1. zinc-blende InP, nitrogen-vacancy pair (N_P–V_P), net charge -1 e: r2SCAN (remark: such values missed their lab check, which had only other elements; one k-point can split like atoms by about 0.3 eV) initial-state In 3d binding-energy shift from the perfect crystal (one atom 1.0 Å from the defect's centre) 0.03 eV, initial-state In 3d binding-energy shift from the perfect crystal (one atom 2.7 Å from the defect's centre) 0.13 eV, initial-state In 3d binding-energy shift from the perfect crystal (one atom 3.0 Å from the defect's centre) 0.00 eV, initial-state In 3d binding-energy shift from the perfect crystal (one atom 3.1 Å from the defect's centre) -0.11 eV, initial-state In 3d binding-energy shift from the perfect crystal (one atom 3.2 Å from the defect's centre) 0.05 eV, initial-state P 2p binding-energy shift from the perfect crystal (one atom 3.3 Å from the defect's centre, the lower in value of 2 sorts there) -0.15 eV